With MEAM (force field), we obtain for the Fe2Co3 (001) surface (I4/mmm) (21.3-Å-thick slab) a surface formation energy of 2.74 J/m². Calculations on the (11-20) surface of Cd2MgS3 (P3m1) (8.2 Å film) with optB86b-vdW (remark: doubtful: it includes the strain energy of another functional's geometry) yield a surface formation energy of 0.60 J/m².